vdW-DF2 run on HfCp(NMe2)3 adsorbed on bare TiN(111), ending in Ti, coverage 0.68 per nm², intact (remark: partly dissociated, with a bond stretched by over 18%; at best metastable, as a reacted form is lower in r2SCAN+rVV10) finished: minimum C-Ti distance between adsorbate C and surface Ti = 2.10 Å